monoclinic strontium phosphate in P2<sub>1</sub>/c, No. 14; r²SCAN; calculated bandgap 5.0 eV
triclinic LiAuI<sub>6</sub> in P-1, No. 2; r2SCAN+rVV10; Au 5d electron count per atom (filled states) 9.4; VBM-referenced center of mass of the occupied Au 5d partial DOS -4.07 eV; I 5p electron count per atom (filled states) 5.2; VBM-referenced center of mass of the occupied I 5p partial DOS -1.79 eV
orthorhombic SrRh<sub>3</sub>BAs in Cmcm, No. 63; r²SCAN; ħω_p (intraband, unscreened) 2.45 eV; lowest bare plasma energy over all polarisations 2.28 eV; lowest bulk plasmon energy 14.26 eV; solar absorptance at zero transmittance 49 %; VLT (10 nm film) 27 %; hyperbolic bandwidth 0.00 eV
TiVMo6 in P4/mmm; r²SCAN; bulk modulus B 243 GPa